- BaCaF6Hg (space group Imm2): r²SCAN static k value 10
- MgCdO2 (space group Pmmn), on the lattice of MgZnO2: r²SCAN theoretical smallest valence-to-conduction band gap at the same k-point 3.205 eV
- Zn4SeS2Te (space group Cm), +3.6% uniaxial strain along [100]: HSE06 V/N 23 Å³ per atom
- CaCdF4 (space group P4/mmm), 1 + 1 superlattice: PBEsol ΔE_f -3.1 eV per atom